When monoclinic CuSn2GaO4 (copper tin gallium oxide) (space group C2/m, no. 12) is calculated with DD-PBE0, the calculated largest gap near EF is 1.621 eV and the calculated energy of the lowest unoccupied state relative to the highest occupied state is 1.621 eV. We ran vdW-DF-cx on Mg2Zn3Se4Te (space group R3m) and found that its calculated largest gap near EF is 0.674 eV and its calculated energy of the lowest unoccupied state relative to the highest occupied state is 0.674 eV.